Computed values

clean (110) surface of tungsten, bis(cyclopentadienyl)dihydridomolybdenum adsorbed on a full inhibitor layer of aniline (bound by aniline → C6H6N* + ½ H2; 2.0 per nm²), 1.48 nm² cell / transition-state theory on optB88-vdW//r²SCAN+rVV10 (remark: not checked against measurements; with estimated vibrations) / Arrhenius activation energy of molecular desorption (250 °C) 1.35 eV / log10 of the rate constant of molecular desorption in s⁻¹ (150 °C) 1.8 / log10 of the rate constant of molecular desorption in s⁻¹ (250 °C) 4.9 / log10 of the rate constant of molecular desorption in s⁻¹ (350 °C) 7.0
H2O adsorbed on amorphous Si3N4 with 4.3 NH2 and 4.3 NH per nm², coverage 0.86 per nm², intact / HSE06-D3//r²SCAN+rVV10 (remark: not checked against measurements; one small patch, and a learned potential made the glass; the surface is metastable, as it has a lower form) / adsorption energy (negative if bound) -0.76 eV
a Si dangling bond (backed by two O and one Si) near the interface of SiO2 on Si0.75Ge0.25(110) strained to Si, 1.4 Å into the amorphous SiO2 from interface 1, total charge 0, reaction: Si• + HCl → Si-Cl + H / r²SCAN + harmonic transition-state theory (remark: one path at one site in one model; only H's modes are counted, with one too many at the saddle; no tunnelling; not checked against measurements) / kinetic isotope effect on the forward rate, hydrogen over deuterium (at 125 °C) 2.5 / kinetic isotope effect on the forward rate, hydrogen over deuterium (at 400 °C) 1.5 / kinetic isotope effect on the reverse rate, hydrogen over deuterium (at 125 °C) 0.9 / kinetic isotope effect on the reverse rate, hydrogen over deuterium (at 400 °C) 1.0
reaction CH3OH* + F* → CH3O* + HF* on the Mo(111) surface / RPBE//rev-vdW-DF2 (remark: not checked against measurements) / reaction energy (each species adsorbed separately) 0.62 eV
low-density amorphous structure of InGaZnO4 at 5.24 grams per cubic centimetre, Zn atom (neighbours O at 1.86, 2.06 and 2.08 Å; H at 1.59 Å; nearest metal In at 2.96 Å; 1.59 Å from the defect) at interstitial H (charge -1; as H on metal; nearest metals Zn at 1.6 Å, Zn at 1.7 Å, In at 3.3 Å, Zn at 3.4 Å and Zn at 3.4 Å) / HSE06 on r²SCAN geometries (remark: such values missed their lab check; a learned potential made the glass; usually not the lowest form at this charge; the sign means little, as η is near 1) / quadrupole coupling C_Q of ⁶⁷Zn 26.4 MHz / field-gradient asymmetry η 0.98
gaseous FeOCl2⁻, sextet, anion of: dichlorooxoiron / ωB97X-D3(BJ) / harmonic wavenumber (mode 1 of 6 in ascending order) 104 cm-1 / harmonic wavenumber (mode 2 of 6 in ascending order) 138 cm-1 / harmonic wavenumber (mode 3 of 6 in ascending order) 159 cm-1 / harmonic wavenumber (mode 4 of 6 in ascending order) 317 cm-1 / harmonic wavenumber (mode 5 of 6 in ascending order) 350 cm-1 / harmonic wavenumber (mode 6 of 6 in ascending order) 867 cm-1
the gas-phase dissociative electron attachment e⁻ + GeCl3(NSi2H6) → GeCl2(NSi2H6) + Cl⁻ / ωB97M-V//ωB97X-D3(BJ) (remark: not checked against measurements) / thermochemical threshold energy at 0 K 0.31 eV
cyclo[CCHCHCHCHCH]* on Al-terminated Al3Ti(110) / rev-vdW-DF2 / shortest bond from adsorbate C to surface Al 2.07 Å / longest C-C bond length within the adsorbate 1.42 Å
zirconium trialuminide (space group #139), randomly placed Zr atoms on Al sites, D023 structure, 2.9 per 100 lattice sites, or 4% of the Al sites / r²SCAN on PBEsol geometries / rough share of the projected density of states at the Fermi level (on Zr) 82 % / rough share of the projected density of states at the Fermi level (on Al) 18 %
aqueous [Si(C3H2O4)(OH)3]⁻, trigonal bipyramidal, singlet, ligand bound by 2 carboxyl O; ligand, in any protonation state: malonate / ωB97M-V/SMD//B3LYP-D4 with 12 explicit outer waters / total intrinsic atomic orbital charge on the outer waters -0.21 e
MoOI4 on Si-terminated Mo3Si(110) / detailed balance with unit sticking on optB88-vdW//rev-vdW-DF2 (remark: the same calculation in rev-vdW-DF2 missed its lab check on binding energies) / log10 of the desorption rate constant in s⁻¹ (200 °C) -25.6 / log10 of the desorption rate constant in s⁻¹ (300 °C) -17.9 / log10 of the desorption rate constant in s⁻¹ (400 °C) -12.5
zirconium dioxide (space group #29), Pb_Zr / DFT-r2SCAN / distance from the Pb atom to its nearest neighbour, O (charge 0) 2.08 Å / displacement of the Pb atom from the lattice site (charge 0) 0.05 Å
rock salt Al0.75Sc0.25N with B on 2.08% of the cation sites, stress-free, one quasi-random Al35Sc12BN48 cell / r²SCAN+rVV10 (remark: the same calculation in HSE06 missed its lab check) / calculated band gap (counting any defect levels) 2.20 eV
gaseous Co(CO)(NO), name: carbonyl(nitrosyl)cobalt / ωB97M-V//ωB97X-D3(BJ) (remark: spin-contaminated; not a one-electron transition, so may not be a spectrum's first strong band) / Co 3d share of the orbital emptied by vertical ionization 94 % / Co 4s share of the orbital emptied by vertical ionization 5 % / root-mean-square radius of the orbital emptied by vertical ionization 0.8 Å
amorphous phase of In-Ga-Zn-O with 1:1:2 cation stoichiometry, O atom (bonded to 2 In and 2 Zn at 1.97 to 2.12 Å), defect-free, quenched sample 6 / r²SCAN with semicore states (remark: such values missed their lab check; a learned potential made the glass) / quadrupole coupling C_Q of ¹⁷O 1.52 MHz
rutile-type TiO2 with 1 Pb and 2 Ta substituted on the Ti sublattice per 8-formula-unit cell, lowest arrangement found, stress-free, space group Cm / r²SCAN+rVV10 (remark: not checked against measurements) / mean bond length of Ta 1.977 Å / shortest bond of Ta 1.871 Å / effective coordination number of Ta 5.6 / largest displacement of Ta from its ideal site 0.11 Å / mean bond length of Ti 1.905 Å / shortest bond of Ti 1.779 Å
gaseous MnCl(CO)3, name: tricarbonylchloromanganese / B2GP-PLYP-D3(BJ)//ωB97X-D3(BJ) (remark: not checked against measurements; the double hybrid and the other functionals disagree; spin-contaminated) / anion vertical detachment energy 1.59 eV
CHNH* dissociation to CH* + NH* on RuAl(100)-Al / harmonic transition-state theory on rev-vdW-DF2 (remark: this method missed its lab check on barriers) / log10 of the forward rate constant in s⁻¹ (200 °C) 0.6 / log10 of the forward rate constant in s⁻¹ (300 °C) 2.8 / log10 of the forward rate constant in s⁻¹ (400 °C) 4.4 / log10 of the backward rate constant in s⁻¹ (300 °C, per site at unit coverages) 5.4
gaseous ZrF4(thf), name: tetrafluoro(tetrahydrofuran)zirconium / ωB97X-D3(BJ) / zero-point energy 3.489 eV
SrSnO3 (perovskite), (001) film at -1% biaxial strain, space group P21/m, pseudocubic axes a ≤ b / r²SCAN+rVV10 (remark: this method missed its lab check; r2SCAN+rVV10 missed a lab check of how strain shifts anatase's soft mode) / soft-mode frequency along a 153 cm-1 / soft-mode frequency along b 152 cm-1 / soft-mode frequency along c 153 cm-1 / soft-mode share of the ionic permittivity along a 0.22 / soft-mode share of the ionic permittivity along b 0.29 / soft-mode share of the ionic permittivity along c 0.11
aqueous oxidation of the Si-Si bond of SiHF-Si on an edge of a ten-atom cage cut from silicon and capped with H, as on a (100) face (a cluster model of silicon) by peracetic acid, 3 further explicit waters, etchant at 1 mol/L, multistep oxidation / ωB97M-V/C-PCM//B3LYP-D4 (remark: this method missed its lab check; a structure keeps a stray imaginary mode) / Gibbs energy barrier at 25 °C (largest rise from the reactants or any minimum reached first) 86.8 kJ/mol / log10 of the Eyring rate per bond in s⁻¹ (25 °C, 1 mol/L of etchant) -2.4
reactant complex of the gas-phase ligand exchange Pt(acac)2 + AlCl3 → Pt(acac)Cl + Al(acac)Cl2, singlet; acac: acetylacetonate / ωB97M-V//ωB97X-D3(BJ) (remark: not checked against measurements) / enthalpy at 298 K relative to the separated reactants -128.8 kJ/mol
gas-phase reaction (NbCl5)2 → 2 NbCl5 / PBE0-D3(BJ)//ωB97X-D3(BJ) (remark: not checked against measurements) / bond dissociation energy at 0 K 0.57 eV
alpha-Al2O3 (space group R-3c), Sb on Al's site, charge +1, spin 1/2, about C3 symmetry, nucleus: Sb with 6 O at 2.03 to 2.11 Å, part of the defect and with the most spin / r²SCAN on HSE06 geometries (remark: this charge is never the stable one) / quadrupole coupling eQVzz/h of ¹²¹Sb 11.2 MHz / net spin on the atom (in its Voronoi cell) 0.335 electrons